With DFT (LDA), we obtain for rocksalt LaN a ΔH_f of -1.57 eV atom⁻¹. When it is measured, the formation enthalpy is -72 kcal/mol (NaCl type).

Calculations on NbW2 [Fmmm] with CHGNet 0.3.0 (machine-learned potential) yield a V/N of 16.8 Å³ per atom.

Calculations on rhombohedral AlInGa₂O₆ [R3, no. 146] (fixed ScInGa₂O₆ cell) with DFT (LDA) (remark: doubtful) yield a reciprocal of the direction-averaged inverse hole effective mass of 1.716 m_e.

With DFT-PBE, we obtain for tetragonal ScIn₂AlN₄ [P-42m, no. 111] a ΔH_f of -0.63 eV atom⁻¹.

With MACE-MPA-0+D3(BJ) (machine-learned potential), we obtain for trigonal In₄Se₃S [P3m1, no. 156] a G_VRH of 16.11 GPa, an aggregate Young's modulus Y (VRH) of 40.77 GPa, a second-order elastic constant C11 of 70.04 GPa, a second-order elastic constant C12 of 26.55 GPa, a second-order elastic constant C13 of 10.31 GPa and a second-order elastic constant C33 of 41.28 GPa.

Calculations on rhombohedral ScGeSbTe₄ [R3m, no. 160] with r2SCAN+rVV10 yield a lattice parameter a of 4.172 Å, a lattice parameter c of 41.95 Å, a density of 5.907 g/cm³, a mean nearest-neighbour distance of 2.895 Å, a shortest Sb–neighbor distance in the first coordination shell of 2.943 Å and a maximum first-shell bond length around antimony of 3.262 Å.

Calculations on tetragonal Sr₂BiNbO₆ [I4/m, no. 87] with AM05 yield a CBM effective mass of 0.57 m_e.

Calculations on cubic BaCaZrTiO₆ [F-43m, no. 216] with DFT-PBE (remark: doubtful) yield a reciprocal of the direction-averaged inverse hole effective mass of 1.246 m_e.